DFT results

| Formula | Case | Functional | Remark | Result |
|---|---|---|---|---|
| aqueous-phase oxidation of Si(GeH3)3-GeH3 (a model cluster for SiGe) with H2SO5 at the Si-Ge bond | +3 explicit H2O, [preassociated etchant] = 1 M, one-step oxidation | ωB97M-V/C-PCM//B3LYP-D4 | this method missed its lab check; probably too high, as this functional overestimates saddles with a long O-O bond | ΔG‡ relative to separated reactants for Si-O bond formation, Ge-O bond formation, Si-Ge bond breaking, O-O bond breaking and 2 H transfers, 25 °C 152.6 kJ mol⁻¹ |
| aqueous In-O scission with OH⁻ as the etching species (InF2(H2O)-OIn(OH)2(H2O) cluster for In2O3) | 3 more waters included explicitly, 1 mol dm⁻³ etchant, proceeds by hydrolysis | LC-ωPBE-D3(BJ)/SMD//B3LYP-D4 | this method missed its lab check; includes the metal's uptake of water; the metal may hold too few waters; forms with a further bridge, which can be much lower, were left out | Gibbs energy of activation Δ‡G from separated reactants (indium–oxygen bond cleavage, T = 25 °C) -51.0 kJ mol⁻¹; free energy of the product complex with respect to the isolated reactants at 25 °C -57.8 kJ mol⁻¹ |
| the aqueous oxidation of the Ge-H bond of Ge(SiH3)3-H (a cluster model of SiGe) by H2SO5 | 3 further explicit waters, etchant at 1 mol/L, its parts already together, one-step oxidation | ωB97M-V/SMD//B3LYP-D4 | this method missed its lab check; probably too high, as this functional overestimates saddles with a long O-O bond | Gibbs energy of activation Δ‡G from separate reactants (T = 25 °C, making Ge–O and H–O, breaking Ge–H and O–O, transferring 2 H) 125.6 kJ mol⁻¹ |
| the aqueous cleavage of the Ge-Si bond of GeH(SiH3)(OH)-SiH3 (a cluster model of SiGe) by acid hydrolysis with H3O⁺ | 3 further explicit waters, etchant at 1 mol/L, direct path with no adduct | LC-ωPBE-D3(BJ)/SMD//B3LYP-D4 | this method missed its lab check; a structure keeps a stray imaginary mode; probably too high, as the hydronium must stay beside the bond | activation free energy with respect to the isolated reactants at 25 °C (Ge–Si scission with Ge–O formation and H transfer) 194.6 kJ mol⁻¹ |
| aqueous oxidation of the Ge-Ge bond of GeH3-GeH3 (a cluster model of germanium) by peracetic acid with HF | +3 explicit H2O, [preassociated etchant] = 1 M, one-step oxidation | ωB97M-V/C-PCM//B3LYP-D4 | this method missed its lab check; probably too high, as this functional overestimates saddles with a long O-O bond | TS free energy vs. isolated reactants (2 new Ge-O bonds, Ge-Ge and O-O cleaved, H transfer) at 25 °C 171.4 kJ mol⁻¹ |
| the aqueous oxidation of the Ge-Si bond of GeH(SiH3)2-SiH3 (a cluster model of SiGe) by peracetic acid | 3 further explicit waters, etchant at 1 mol/L, one-step oxidation | ωB97M-V/C-PCM//B3LYP-D4 | this method missed its lab check | ΔG‡ relative to separated reactants for Ge-O bond formation, Si-O bond formation, Ge-Si bond breaking, O-O bond breaking and 4 H transfers, 25 °C 121.5 kJ mol⁻¹ |
| oxidation of the Si-Si bond in the silicon cluster model SiH(SiH3)2-SiH3 by aqueous H2O2/HCl | +3 explicit H2O, [preassociated etchant] = 1 M, one-step oxidation | PBE0-D3(BJ)/SMD//B3LYP-D4 | this method missed its lab check | transition-state Gibbs free energy relative to separated reactants, formation of 2 Si-O bonds with Si-Si and O-O cleavage and 2 H transfers at 25 °C 128.1 kJ mol⁻¹ |
| the aqueous cleavage of the Ti-N bond of Ti(OH)3-NHTi(OH)3 (a cluster model of the oxidised surface of a nitride of Ti) by water (helped by NH3) | 3 further explicit waters, etchant at 1 mol/L, hydrolysis | ωB97M-V/SMD//B3LYP-D4 | this method missed its lab check; includes the metal's uptake of water; the metal may hold too few waters; forms with a further bridge, which can be much lower, were left out | Gibbs energy of activation Δ‡G from separated reactants (titanium–nitrogen bond cleavage, T = 25 °C) -20.4 kJ mol⁻¹ |
| oxidation of the Ge-H bond of GeH(SiH3)2-H (SiGe cluster model) by H2O2(aq) with HF(aq) | +3 explicit H2O, [preassociated etchant] = 1 M, one-step oxidation | ωB97M-V/C-PCM//B3LYP-D4 | this method missed its lab check; probably too high, as this functional overestimates saddles with a long O-O bond | relative Gibbs energy of the TS referenced to separated reactants (Ge-O forms, H-O forms, Ge-H breaks, O-O breaks, H transfers, 25 °C) 156.2 kJ mol⁻¹ |
| aqueous reaction of the OH⁻ ion with Zr(OSiH3)2(OH)–OSiH3 (a molecular model of zirconium silicate) to cleave the Zr–O linkage | 3 more waters included explicitly, 1 mol dm⁻³ etchant, proceeds by hydrolysis | ωB97M-V/SMD//B3LYP-D4 | this method missed its lab check; the vibrations don't confirm a saddle; includes the metal's uptake of water; the metal may hold too few waters; forms with a further bridge, which can be much lower, were left out | Gibbs energy of activation Δ‡G from separated reactants (zirconium–oxygen bond cleavage, T = 25 °C) -15.1 kJ mol⁻¹ |